Computed values

## antimony oxybromide (Pnma)
HSE06@PBE results
calculated bandgap: 3.08 eV

## SnGeSSe3, sheet
DFT-PBEsol results
remark: doubtful
IP: 5.69 eV

## Sc6C5N (C2/m)
PET-OMat-S (machine-learned potential) results
remark: without LO-TO splitting
ω_max(Γ): 543 cm⁻¹

## Zn2SSe (R3m), +2.4% uniaxial strain along [0001], other dimensions held
SevenNet-0 (machine-learned potential) results
E(ε) − E(0): 4.333 meV/atom
σ (uniaxial, tension positive): 2.590 GPa

## Ba3SiSe (Pm-3m)
DFT-PBE results
K_0: 22 GPa

## TaWMo3N5 (P3m1)
DFT (LDA) results
atomic volume: 10.0 A^3/atom

## Hf3SnS8 (P-3m1)
PBE+D3(BJ) results
calculated bandgap: 0.89 eV

## MnFe2 (C2/m), -0.75% uniaxial strain along [100]
MEAM (force field) results
remark: doubtful
E(ε) − E(0): 0.253 meV/atom
σ (uniaxial, tension positive): -0.928 GPa